First-principles data

## D024 TiPd3 [P63/mmc], W substituting for Pd (site 2 of 2), 1 in 36
r2SCAN+D3(BJ) results
remark: doubtful
substitution energy: 2.48 eV

## MgMn₂Rh₃ [P4/mmm], Sn_Mg, sublattice concentration 1/4
r2SCAN results
substitution energy: -0.94 eV

## TaNiGa [P31m], Ge substituting for Ga, 1 in 9
r2SCAN results
substitution energy: 0.31 eV

## Ta₃TiV₂C₆ [P3m1], B_C (site 2 of 6), sublattice concentration 1/24
HSE06 results
remark: doubtful: the cells may differ in a second way, such as a distortion that only some of them made, so their differences needn't come from the stated change
substitution energy: 0.36 eV

## Na5CuO2Te [P4/mmm], As substituting for Te, 1 in 4
MACE-MPA-0 (machine-learned potential) results
substitution energy: 1.82 eV

## InAl₃PAs₃ [P3m1], S_P (next to 3 Al and 1 In), sublattice concentration 1/6
r2SCAN results
substitution energy: 0.66 eV

## MgScAg₂F₇ [Imm2], Cl_F (site 1 of 6), sublattice concentration 1/28
PBEsol results
substitution energy: 1.84 eV

## alpha-iron disilicide, Sc_Fe, sublattice concentration 1/8
BEEF-vdW results
remark: doubtful
substitution energy: 2.65 eV

## Rb₄AuICl₂ [P2/m], S_Cl (site 2 of 2), sublattice concentration 1/8
HSE06 results
substitution energy: 3.21 eV

## Zr5Te4 [I4/m], V substituting for Zr (12-fold site), 1 in 15
r2SCAN+D3(BJ)-ATM+SOC results
remark: doubtful: it includes the strain energy of another functional's geometry
substitution energy: 1.16 eV

## zircon gadolinium orthovanadate, Y_Gd, sublattice concentration 1/6
r2SCAN results
substitution energy: -0.28 eV

## Ba₂ZnSi₃ [Fmmm], Cu_Zn, sublattice concentration 1/4
LDA results
remark: doubtful: it includes the strain energy of another functional's geometry
substitution energy: -0.02 eV

## WMoS2Se2 [Pmn21], Nb substituting for W, 1 in 4
LDA results
remark: doubtful: it includes the strain energy of another functional's geometry
substitution energy: -0.70 eV

## HfZrTi2Se8, As substituting for Se (next to 2 Ti and 1 Zr) in a sheet, 1 in 32
r2SCAN results
substitution energy: 1.93 eV

## La₃Ga₃Al₈ [Immm], Si_Ga (10-fold site), sublattice concentration 1/9
HSE06 results
substitution energy: 0.54 eV

## indium monoarsenide, Ti_In, sublattice concentration 1/16
r2SCAN results
remark: doubtful: the run may have ended in a false, metastable or unconverged electronic or spin state
substitution energy: 0.21 eV

## SnGe2Si3N8 [Imm2], C substituting for N (next to 2 Ge and 2 Si), 1 in 16
HSE06 results
remark: doubtful: it includes the strain energy of another functional's geometry
substitution energy: 3.70 eV

## hexagonal pentatitanium trisilicide, Ni_Ti (15-fold site), sublattice concentration 1/20
PET-OMat-S (machine-learned potential) results
substitution energy: 1.22 eV

## WMo₃Se₆Te₂ [Cm], As_Se (site 1 of 3), sublattice concentration 1/12
HSE06 results
remark: doubtful: it includes the strain energy of another functional's geometry
substitution energy: 1.55 eV

## V₄Au₂CN [P3̄m1], B_C, sublattice concentration 1/4
r2SCAN results
substitution energy: 0.90 eV

## RbLaTl₂I₆ [R3], In_Tl (site 1 of 2), sublattice concentration 1/6
SevenNet-0 (machine-learned potential) results
substitution energy: 0.44 eV

## CoNiSi₄ [Pmmn], Al_Co, sublattice concentration 1/4
SevenNet-l3i5 (machine-learned potential) results
substitution energy: 2.82 eV

## SrSi2-type barium silicide, Y_Ba, sublattice concentration 1/8
r2SCAN results
substitution energy: 0.59 eV

## C15 TiCr₂, Na_Cr, sublattice concentration 1/16
HSE06 results
substitution energy: 5.05 eV

## Be₃ZnTe₄ [P4̄3m], As_Te, sublattice concentration 1/32
PET-OMAD-S (machine-learned potential) results
substitution energy: 0.77 eV

## PtCu₃ [Pm3̄m], Ti_Pt, sublattice concentration 1/8
r2SCAN results
substitution energy: 0.56 eV

## chalcopyrite cadmium tin diphosphide, Mg_Sn, sublattice concentration 1/8
GAM results
substitution energy: 1.78 eV

## B2 VRu, Ni_V, sublattice concentration 1/16
HSE06 results
substitution energy: -1.07 eV

## Sr₂IrAuC [P4/mmm], B_C, sublattice concentration 1/6
OFR2 results
remark: doubtful: it includes the strain energy of another functional's geometry
substitution energy: 0.73 eV

## Sc₄CS₃ [I4/mmm], Cl_S (site 2 of 2), sublattice concentration 1/12
vdW-DF2 results
remark: doubtful: it includes the strain energy of another functional's geometry
substitution energy: 1.45 eV

## Sn₃Se₄, Bi_Sn (site 1 of 2) in a sheet, sublattice concentration 1/12
PET-MAD-S 1.6 (machine-learned potential) results
substitution energy: -0.10 eV

## HfCoNiIn [F4̄3m], Pd_Ni, sublattice concentration 1/8
MACE-MPA-0 (machine-learned potential) results
substitution energy: -0.32 eV